Calculated properties

Compound, Case, Functional, Remark, Arrhenius activation energy of molecular desorption (250 °C) [eV], Log10 of the rate constant of molecular desorption in s⁻¹ (150 °C), Log10 of the rate constant of molecular desorption in s⁻¹ (250 °C), Log10 of the rate constant of molecular desorption in s⁻¹ (350 °C), Log10 of the rate constant of molecular desorption in s⁻¹ (450 °C)
"hydroxylated monoclinic HfO2(-111), with 2.3 terminal OH and 2.3 bridging OH per nm²", "MoO2Cl2 adsorbed, 1.31 nm² cell", transition-state theory on optB88-vdW//r2SCAN+rVV10, not checked against measurements, 1.95, -4.8, -0.3, 2.7, 4.8